First-principles data

bromine adatom on Al-terminated Al3Ta(110) bearing 6.5 preadsorbed Al atoms per square nanometre, A = 1.4 nm² | rev-vdW-DF2 | shortest Br–Al bond length between adsorbate and surface 2.67 angstrom